Compound & Space group & Functional & Result \\
\hline
Br10 Fe1 Y6 & P-1 & r2SCAN+rVV10 & shortest Y–Fe bond length 2.53 angstrom; shortest Y–Br bond length 2.78 angstrom \\
La4Ga2N & I4/mmm & r2SCAN & 5d-projected local density of states at the Fermi level per eV per lanthanum atom 0.54; 4f-projected local density of states at the Fermi level per eV per lanthanum atom 0.072; 4s-projected local density of states at the Fermi level per eV per gallium atom 0.008; 4p-projected local density of states at the Fermi level per eV per gallium atom 0.76; 2p-projected local density of states at the Fermi level per eV per nitrogen atom 0.034 \\
YCu4P3 & P4/nmm & r2SCAN & 4d-projected local density of states at the Fermi level per eV per yttrium atom 0.22; 3d-projected local density of states at the Fermi level per eV per copper atom 0.059; 3p-projected local density of states at the Fermi level per eV per phosphorus atom 0.15 \\
C6H9Cl3O & P2_1/c & r2SCAN+rVV10 shifted to the HSE06 gap & direct-transition absorption onset at α = 1 × 10⁴ cm⁻¹ 5.33 eV; calculated optical absorption onset relative to E_g 0.01 eV; direct-transition absorption onset at α = 10 × 10⁴ cm⁻¹ 7.25 eV; direct absorption coefficient at 589 nm 0.00 per μm; photovoltaic efficiency limit of a 0.5 μm film from direct optical transitions 0.0 % \\